crystal, space group, system, method, remark, result
ordered InAs0.75Sb0.25, R3m, -, r²SCAN+rVV10, doubtful: it includes the strain energy of another functional's geometry, enthalpy of formation -0.3 eV/atom
B2NAs, P3m1, on the lattice of B2NP, r²SCAN+rVV10, -, DOS within ~0.4 eV of E_F 0.284 states/eV per atom
C10Br8N2, P21/c, -, r²SCAN+D3(BJ)-ATM, doubtful, electron band mass 2.77 mₑ
B7NP6, I-4m2, -, PET-OMat-S (machine-learned potential), -, second-order elastic constant C11 387.8 GPa; second-order elastic constant C12 25.87 GPa; second-order elastic constant C13 73.59 GPa; second-order elastic constant C33 357.4 GPa; second-order elastic constant C44 -811.1 GPa